Simulation summary

Q: What does GGA-PBEsol give for Al-site In (In_Al) in Al2Co3Mo3 (#155) (substituted fraction x = 1/8)?
A: The substitutional energy is 1.16 eV.

Task: estimate the r²SCAN result for Mo-site Sb (Sb_Mo) (site 1 of 2) in Mo2WTaSe8 (#8) (substituted fraction x = 1/4) (remark: doubtful: it includes the strain energy of another functional's geometry).
Answer: substitutional energy 4.42 eV

Q: What does MACE-MPA-0 (machine-learned potential) give for Ga substituting for Ti in L12 TiPd3 (Pm-3m) (1 in 8)?
A: The substitutional energy is 0.20 eV.

Q: What does GGA-PBEsol give for Si-site Ni (Ni_Si) in Al6CoSi2 (#157) (substituted fraction x = 1/12) (remark: doubtful)?
A: The substitutional energy is -1.14 eV.

Task: estimate the GGA-PBEsol result for La-site Ta (Ta_La) in rhombohedral LAO (substituted fraction x = 1/8).
Answer: substitutional energy 7.33 eV

Task: estimate the vdW-DF-cx result for In substituting for Cr in CrIr3 (Pm-3m) (1 in 8) (remark: doubtful: it includes the strain energy of another functional's geometry).
Answer: substitutional energy 1.07 eV

Q: What does HSE06 give for Si substituting for Ga (site 1 of 3) in Ga5Al2Sb7 (P1) (1 in 10) (remark: doubtful)?
A: The substitutional energy is 1.75 eV.

Q: What does HSE06 give for In-site Ge (Ge_In) in In2AgNaTe4 (#121) (substituted fraction x = 1/8) (remark: doubtful: it includes the strain energy of another functional's geometry)?
A: The substitutional energy is 1.64 eV.

Task: estimate the SevenNet-l3i5 (machine-learned potential) result for Hf substituting for Ti in TiNb4WC4 (P-1) (1 in 4).
Answer: substitutional energy 0.10 eV

Q: What does MACE-MPA-0 (machine-learned potential) give for C-site Ge (Ge_C) (next to 3 Si and 1 Ti) in Ti2NbSiC4 (#156) (substituted fraction x = 1/16)?
A: The substitutional energy is 0.57 eV.

Q: What does vdW-DF3-opt1 give for Zr-site Bi (Bi_Zr) in Nb2Zr4C3N3 (#12) (substituted fraction x = 1/12) (remark: doubtful: it includes the strain energy of another functional's geometry)?
A: The substitutional energy is 7.42 eV.

Q: What does PET-OMAD-S (machine-learned potential) give for Ge-site Si (Si_Ge) in CuGeAsS (#160) (substituted fraction x = 1/13)?
A: The substitutional energy is -0.33 eV.

Task: estimate the OFR2 result for Ac-site Zr (Zr_Ac) in ScAcO3 (#74) (substituted fraction x = 1/8) (remark: doubtful: it includes the strain energy of another functional's geometry).
Answer: substitutional energy 3.27 eV

Task: estimate the LDA result for Y-site Ta (Ta_Y) in hexagonal yttria (#164) (substituted fraction x = 1/18) (remark: doubtful: it includes the strain energy of another functional's geometry).
Answer: substitutional energy 5.66 eV

Task: estimate the GGA-PBEsol result for W-site vanadium in CaWO4 (calcium tungsten oxide) (#15) (substituted fraction x = 1/4).
Answer: substitutional energy 1.77 eV

Task: estimate the HSE06 result for Ba-site Cs (Cs_Ba) in IrBaGe (#198) (substituted fraction x = 1/8).
Answer: substitutional energy 2.25 eV

Q: What does HSE06 give for Pt-site Ni (Ni_Pt) (8-fold site) in Pt3YAs (#107) (substituted fraction x = 1/15)?
A: The substitutional energy is 0.55 eV.

Task: estimate the r²SCAN result for Si-site Ti (Ti_Si) (10-fold site) in Nb5Si3 (pentaniobium trisilicide) (#69) (substituted fraction x = 1/12).
Answer: substitutional energy 2.86 eV

Task: estimate the vdW-DF2 result for Zn-site Al (Al_Zn) in Zn2SrP2 (#139) (substituted fraction x = 1/10).
Answer: substitutional energy -0.02 eV

Q: What does r²SCAN give for P-site Ge (Ge_P) (next to 4 In) in AlIn4P4Sb (#119) (substituted fraction x = 1/12)?
A: The substitutional energy is 1.24 eV.

Q: What does GGA-PBEsol give for Zn-site Cu (Cu_Zn) in anti-bixbyite zinc nitride (substituted fraction x = 1/24)?
A: The substitutional energy is 1.52 eV.

Q: What does AM05 give for Si-site Nb (Nb_Si) (site 2 of 2) in Y2Si2O7 (yttrium pyrosilicate) (#11) (substituted fraction x = 1/8) (remark: doubtful: it includes the strain energy of another functional's geometry)?
A: The substitutional energy is 3.42 eV.

Task: estimate the MS-B86bl result for P-site As (As_P) (3-fold site) in BaP3 (#12) (substituted fraction x = 1/24) (remark: doubtful: it includes the strain energy of another functional's geometry).
Answer: substitutional energy 0.28 eV

Q: What does SevenNet-l3i5+D3(BJ) (machine-learned potential) give for Li-site Pb (Pb_Li) (3-fold site) in TiLi2TeO6 (#146) (substituted fraction x = 1/8)?
A: The substitutional energy is 3.84 eV.